Calculated properties

With LAK + Boltzmann transport with a constant mean free path, we obtain for Cu2SrSi2 in I4/mmm, No. 139 (cell and coordinates from the r²SCAN meta-GGA) (remark: the same calculation in r2SCAN missed its lab check) an ordinary low-field Hall coefficient RH for B ∥ a at 295 K (negative for electrons) of 0.577 ×10⁻¹⁰ m³/C, a low-field ordinary Hall coefficient RH at 295 K for B ∥ c of -0.141 ×10⁻¹⁰ m³/C and a directional mean of the ordinary Hall coefficient for ωcτ ≪ 1 at 295 K (RH < 0 for electrons) of 0.338 ×10⁻¹⁰ m³/C.